a (100)-oriented In2GaAlTe4 surface (space group I-42m, No. 121) (4.1 Å thick) was studied in r²SCAN, where its EA equals 4.57 eV.

Within r²SCAN, Pt substituting for Ni (site 1 of 2) in MgNi2IrO6 (space group R3) (1 in 8) (remark: doubtful: the moment doesn't fit the electron count, so bands are partly filled on this k-mesh) is found to have a total spin moment per cell of 11.79 μB and a maximum atom-resolved spin moment of 1.415 μB.

Mo substituting for Zr (3-fold site) in Zr3C2Sn (space group P63/mmc) (1 in 18) was studied in r²SCAN, where its lattice constant a equals 3.359 Å, its c-axis lattice parameter equals 19.90 Å, its average of the 3 shortest interatomic distances from the doping site equals 2.154 Å and its relative change in mean atomic volume equals -1.366 %.

Ir2Sb2TeS (space group P2_1, No. 4) was studied in HSEsol, where its computed VBM–CBM gap equals 1.44 eV.